DFT results

## GeH4 [P212121]
r2SCAN+rVV10 results
net spin moment: 0.00 μB/atom

## Lu$_3$Co$_{14}$Pd$_{11}$ [P4/mmm]
DFT-PBEsol results
remark: the magnetic order is undecided
net spin moment: 0.91 μB/atom

## MgZr$_2$H$_6$ [R$\bar{3}$m]
DFT-PBE results
net spin moment: 0.00 μB/atom

## Ag$_2$Be$_3$S$_4$ [P$\bar{4}$m2]
DFT-PBE results
net spin moment: 0.00 μB/atom

## V$_4$Se$_9$Br$_4$ [P4/nmm]
r2SCAN+rVV10 results
net spin moment: 0.00 μB/atom

## KOsO$_3$ [Pm$\bar{3}$m]
DFT-PBE results
net spin moment: 0.06 μB/atom

## Ba3Dy2O3(BO3)2 [P63/mmc]
DFT (r2SCAN) results
remark: 4f moments left out
net spin moment: 0.00 μB/atom

## YZr$_5$C$_2$N [P3m1]
DFT (r2SCAN) results
net spin moment: 0.00 μB/atom

## LiFeMo$_2$O$_8$ [C2/m]
r2SCAN+U results
net spin moment: 0.00 μB/atom

## Cu$_5$Cd$_2$O$_8$ [Immm]
DFT (r2SCAN) results
net spin moment: 0.16 μB/atom

## L12 TiCo$_3$ [Pm$\bar{3}$m]
DFT-PBE results
net spin moment: 0.68 μB/atom

## NiVO(PO$_4$) [C2/m]
r2SCAN+U results
net spin moment: 0.25 μB/atom

## SrCu$_2$ThTe$_4$ [C2/m]
HSEsol results
net spin moment: 0.00 μB/atom

## YCu$_2$C$_2$ [I4/mmm]
DFT (r2SCAN) results
net spin moment: 0.00 μB/atom

## LiGaH$_4$ (lithium tetrahydrogallate) [I4$_1$/a]
DFT (r2SCAN) results
net spin moment: 0.00 μB/atom

## LiAlSiO$_4$ [C222$_1$]
DFT (r2SCAN) results
net spin moment: 0.00 μB/atom